Simulation summary

Calculations on monoclinic Sn<sub>2</sub>Zn<sub>2</sub>As<sub>3</sub>P (101) [C2] with r²SCAN+rVV10 yield an E<sub>surf</sub> of 0.9 J m-2.

Calculations on Cs2AgNiO4 [Amm2] (temperature: 300) with Boltzmann equation in the hybrid HSE06 yield an average phonon broadening relative to mode frequency at 300 K from the BTE with the HSE06 hybrid functional of 5.11 % and a relative coherence contribution to the lattice thermal conductivity at 300 K (BTE, HSE06) of 9.15 %.

Calculations on CaCo6O12 [C2/c] with r²SCAN+U yield a G of 43 GPa and an E-modulus of 100 GPa.

With r²SCAN+rVV10, we obtain for Mg3GeTe [R3m] a net spin moment of 0.0 Bohr magnetons per atom.